Simulation summary

formula  space group  system  method  volume [Å³/atom]
Cs2RbRhCl6  Fm-3m  -  PET-MAD-S 1.6 (machine-learned potential)  31.7
Ba₂AuN  No. 160  -  DFT-r2SCAN  28.1
Hg₃STeSe  No. 4  -  Stillinger-Weber (force field)  28.7
Ru₂RhNiAl₄  No. 25  ε_[100] = -3%, uniaxial  DFT-HSE06  12.6